Calculated properties

At the r2SCAN+rVV10 level, orthorhombic AgBiNiTe₃ (space group #62) shows a principal EFG component Vzz at the Ni site of -3.28 ×10²¹ V/m², an asymmetry parameter η of the Ni EFG tensor of 0.74, a Ni quadrupolar coupling magnitude of 12.8 MHz and a position of the highest-frequency peak in the nickel NQR spectrum of 6.98 MHz. At the r2SCAN level, rhombohedral Al₈NbY₃ (space group #160) shows a principal EFG component Vzz at the Nb site of -0.08 ×10²¹ V/m², an asymmetry parameter η of the Nb EFG tensor of 0.00, a Nb quadrupolar coupling magnitude of 0.631 MHz and a position of the highest-frequency peak in the niobium NQR spectrum of 0.105 MHz.